Computed values

Task: estimate the HSE result for Ba2Sn2S5O (I4/mmm) (remark: doubtful: it includes the strain energy of another functional's geometry).
Answer: ΔE_mix vs. Pm3̄m BaSnO₃ and Pm3̄m BaSnS₃ 40.36 meV per atom

Q: What does HSE give for tetragonal BaSnSO₂ (No. 123) (remark: doubtful: it includes the strain energy of another functional's geometry)?
A: The ΔE_mix vs. Pm3̄m BaSnO₃ and Pm3̄m BaSnS₃ is 197.6 meV per atom.